Calculated properties

Calculations on HfZrSe4 (I-4m2) (-3% uniaxial strain along [001]) with GGA-PBEsol yield a volume of 24.6 Å³ per atom.
Calculations on Fe6PtPd (P4/mmm) with PET-OMat-S (machine-learned potential) yield a lowest optical phonon at the zone centre (negative if imaginary) of 88.16 cm⁻¹.
With rev-vdW-DF2, we obtain for SnMgS₂ (P4mm) a volume of 24.6 Å³ per atom.
With WC, we obtain for Sn₂GeSeTe₂ (P3m1) a theoretical band gap of 0.36 eV.
Calculations on Pt₂CuAl (P4/mmm) with DFT-LDA yield a lowest optical phonon at the zone centre (negative if imaginary) of 97.70 cm⁻¹.
With DFT-LDA, we obtain for Fe₂PtNi₉ (P4/mmm) a net moment of 0.89 μB per atom.
With GGA-PBE, we obtain for TiWO2 (P-6) a density of states within about 0.4 eV of the Fermi level of 0.672 states/eV per atom.
Calculations on B3Al2Sb5 (R3m) (at 1.5 GPa) with GGA-PBE yield a volume of 22.4 Å³ per atom.